Computed values

Formula	System	Theory	Remark	Activation energy from the adsorbed reactant [eV]
dissociation of adsorbed CH₃OH to adsorbed CH₃ and OH on the Mo(110) surface with CO preadsorbed at a coverage of 12.5 nm⁻²	slab cell with a surface area of 1.12 nm²	RPBE//rev-vdW-DF2	the reactant is unbound in this method, so this means little	1.55
the reaction cyclo[CH(SiH)CHCHCHCH]* → (Cp)* + SiH* on Si/Ti-terminated Ti5Si3(0001)	-	r2SCAN+rVV10//rev-vdW-DF2	the same calculation in rev-vdW-DF2 missed its lab check; run without spin, with rev-vdW-DF2's change with spin added; the program warned about an electronic state	0.31